Crystal & Method & Remark & Valence offset (film less substrate) [eV] & Conduction offset (film less substrate) [eV] \\
\hline
Al$_2$O$_3$(01$\bar{1}$2) (R$\bar{3}$c)/TeO$_2$(100) (P4$_1$2$_1$2) heterostructure & r2SCAN+rVV10 with HSE06 band edges & - & -1.09 & 2.98 \\
SrZnF$_4$(112) (I4$_1$/a)/YOF(01$\bar{1}$2) (R$\bar{3}$m) heterostructure & r2SCAN+rVV10 with HSE06 band edges & - & -2.25 & -1.25 \\
Ca$_3$PN(110) (Pm$\bar{3}$m)/CdTe(110) (F$\bar{4}$3m) heterostructure & r2SCAN+rVV10 with HSE06 band edges & - & 1.29 & 1.62 \\
AlP(110) (F$\bar{4}$3m)/Ho$_2$O$_3$(110) (Ia$\bar{3}$) heterostructure & r2SCAN+rVV10 with HSE06 band edges & 4f levels left out & 3.05 & -0.221 \\
CdAs$_2$(110) (I4$_1$22)/MgF$_2$(101) (P4$_2$/mnm) heterostructure & r2SCAN+rVV10 with HSE06 band edges & - & 6.75 & -1.97 \\
ZnS(110) (F$\bar{4}$3m)/AgI(110) (F$\bar{4}$3m) heterostructure & r2SCAN+rVV10 with HSE06 band edges & - & -0.559 & 0.569 \\
CaCl$_2$(010) (Pnnm)/KCl(100) (Fm$\bar{3}$m) heterostructure & r2SCAN+rVV10 with HSE06 band edges & - & -0.760 & -0.309 \\
C2/c Ta2O5(100) on R-3 NaBiO3(0001) & r2SCAN+rVV10 with HSE06 band edges & - & 0.258 & 2.31 \\
KMgF$_3$(100) (Pm$\bar{3}$m)/BaTiO$_3$(010) (Amm2) heterostructure, fit 3 & r2SCAN+rVV10 with HSE06 band edges & - & -2.59 & 3.69 \\
F-43m ZnS(110) on Pna21 CdP2(100) & r2SCAN+rVV10 with HSE06 band edges & - & -0.959 & 0.328 \\
ZnS(110) (F$\bar{4}$3m)/ThO$_2$(110) (Fm$\bar{3}$m) heterostructure & r2SCAN+rVV10 with HSE06 band edges & - & 1.69 & -0.940 \\
AlP(110) (F$\bar{4}$3m)/Y$_2$O$_3$(110) (Ia$\bar{3}$) heterostructure & r2SCAN+rVV10 with HSE06 band edges & - & 3.08 & -0.334 \\